Calculated properties

- orthorhombic Ba2MnInTe5 [No. 36]: r2SCAN+rVV10 5p-projected electron count per In site in the occupied bands 1.8, 5s-projected electron count per Te site in the occupied bands 1.8, occupied Te 5s band center relative to the Fermi level -10.38 eV, 5p-projected electron count per Te site in the occupied bands 4.9, occupied Te 5p band center relative to the Fermi level -1.86 eV
- monoclinic SrSe3 [No. 7]: r2SCAN+rVV10 4p-projected electron count per Se site in the occupied bands 4.5, DOS-weighted average of E − E_VBM over occupied Se 4p states -2.96 eV
- CaLaCuGe3 [Fmmm]: r²SCAN 4s-projected electron count per Ge site in the occupied bands 1.4, occupied Ge 4s band center relative to the Fermi level -9.08 eV, 4p-projected electron count per Ge site in the occupied bands 3.1, occupied Ge 4p band center relative to the Fermi level -3.08 eV
- tetragonal WNi12Ge3 [No. 123]: r²SCAN 4p-projected electron count per Ge site in the occupied bands 3.1, occupied Ge 4p band center relative to the Fermi level -5.15 eV
- CaMgAu2Al [I-4m2]: r²SCAN 5d-projected electron count per Au site in the occupied bands 9.7, occupied Au 5d band center relative to the Fermi level -5.27 eV, 3p-projected electron count per Al site in the occupied bands 2.8, occupied Al 3p band center relative to the Fermi level -3.19 eV
- KUVO6 [P21/c]: r²SCAN 3p-projected electron count per K site in the occupied bands 6.0, DOS-weighted average of E − E_VBM over occupied K 3p states -11.16 eV, 6d-projected electron count per U site in the occupied bands 1.7, DOS-weighted average of E − E_VBM over occupied U 6d states -3.27 eV, 5f-projected electron count per U site in the occupied bands 2.6, DOS-weighted average of E − E_VBM over occupied U 5f states -1.70 eV
- Rb2Ce2MgSe6 [C2/m]: r2SCAN+rVV10 4p-projected electron count per Rb site in the occupied bands 6.0, DOS-weighted average of E − E_VBM over occupied Rb 4p states -10.09 eV, 5d-projected electron count per Ce site in the occupied bands 2.1, 4f-projected electron count per Ce site in the occupied bands 1.0, DOS-weighted average of E − E_VBM over occupied Ce 4f states -0.37 eV, 4p-projected electron count per Se site in the occupied bands 4.7
- triclinic C4H6AuClN2 [No. 2]: r2SCAN+rVV10 5d-projected electron count per Au site in the occupied bands 9.5, DOS-weighted average of E − E_VBM over occupied Au 5d states -2.48 eV, 2p-projected electron count per C site in the occupied bands 2.8, DOS-weighted average of E − E_VBM over occupied C 2p states -5.97 eV, 2p-projected electron count per N site in the occupied bands 3.3, DOS-weighted average of E − E_VBM over occupied N 2p states -6.24 eV
- orthorhombic Ca3Mg4Ga4 [No. 71]: r²SCAN 4s-projected electron count per Ga site in the occupied bands 1.6, occupied Ga 4s band center relative to the Fermi level -6.02 eV, 4p-projected electron count per Ga site in the occupied bands 3.4, occupied Ga 4p band center relative to the Fermi level -1.60 eV
- triclinic Na2Cu2Si4O11 [No. 2]: r2SCAN+U 3d-projected electron count per Cu site in the occupied bands 9.2, DOS-weighted average of E − E_VBM over occupied Cu 3d states -3.00 eV, 3p-projected electron count per Si site in the occupied bands 0.9, DOS-weighted average of E − E_VBM over occupied Si 3p states -4.88 eV, 2p-projected electron count per O site in the occupied bands 5.2, DOS-weighted average of E − E_VBM over occupied O 2p states -3.07 eV
- ThCr2Si2-type LaPd2As2: r²SCAN 5d-projected electron count per La site in the occupied bands 2.1, occupied La 5d band center relative to the Fermi level -2.87 eV, 4f-projected electron count per La site in the occupied bands 0.2, occupied La 4f band center relative to the Fermi level -1.94 eV, 4d-projected electron count per Pd site in the occupied bands 9.3, occupied Pd 4d band center relative to the Fermi level -3.34 eV
- CrFeSi2 [P21]: r²SCAN 3d-projected electron count per Cr site in the occupied bands 5.4, occupied Cr 3d band center relative to the Fermi level -2.28 eV, 3d-projected electron count per Fe site in the occupied bands 7.0, occupied Fe 3d band center relative to the Fermi level -2.32 eV, 3p-projected electron count per Si site in the occupied bands 2.8, occupied Si 3p band center relative to the Fermi level -4.71 eV
- CsRb2InCl6 [P21/c]: r2SCAN+rVV10 5p-projected electron count per Cs site in the occupied bands 6.0, DOS-weighted average of E − E_VBM over occupied Cs 5p states -6.07 eV, 4p-projected electron count per Rb site in the occupied bands 6.0, DOS-weighted average of E − E_VBM over occupied Rb 4p states -8.41 eV, 5s-projected electron count per In site in the occupied bands 0.8, DOS-weighted average of E − E_VBM over occupied In 5s states -5.61 eV
- tetragonal SrLaY2Fe [No. 123]: r²SCAN 5d-projected electron count per La site in the occupied bands 2.7, occupied La 5d band center relative to the Fermi level -1.18 eV, 4f-projected electron count per La site in the occupied bands 0.1, occupied La 4f band center relative to the Fermi level -0.81 eV, 4d-projected electron count per Y site in the occupied bands 2.0, occupied Y 4d band center relative to the Fermi level -1.15 eV
- cubic Ag3ZrF8 [No. 221]: r²SCAN 4d-projected electron count per Ag site in the occupied bands 9.7, occupied Ag 4d band center relative to the Fermi level -1.12 eV, 4d-projected electron count per Zr site in the occupied bands 1.4, occupied Zr 4d band center relative to the Fermi level -4.98 eV, 2p-projected electron count per F site in the occupied bands 5.6, occupied F 2p band center relative to the Fermi level -3.82 eV
- Rb3Sc3SnSe8 [R-3m]: r2SCAN+rVV10 4p-projected electron count per Rb site in the occupied bands 6.0, DOS-weighted average of E − E_VBM over occupied Rb 4p states -10.88 eV, 3d-projected electron count per Sc site in the occupied bands 1.6, 5s-projected electron count per Sn site in the occupied bands 1.3, DOS-weighted average of E − E_VBM over occupied Sn 5s states -7.40 eV, 5p-projected electron count per Sn site in the occupied bands 2.0